Simulation summary

When MgMn<sub>3</sub>NiO<sub>8</sub> (space group R-3m, no. 166) is calculated with DFT-HSE06, the calculated energy band gap is 3.23 eV. We ran DFT-r2SCAN on HfRh<sub>4</sub>SnZn<sub>2</sub> (space group P4/mmm, no. 123) and found that its absorption cross section per unit volume of a small sphere in water from 400 to 700 nm is 12 μm²/μm³ and its absorption cross section per unit volume of a small sphere in water from 700 to 1350 nm is 5.0 μm²/μm³.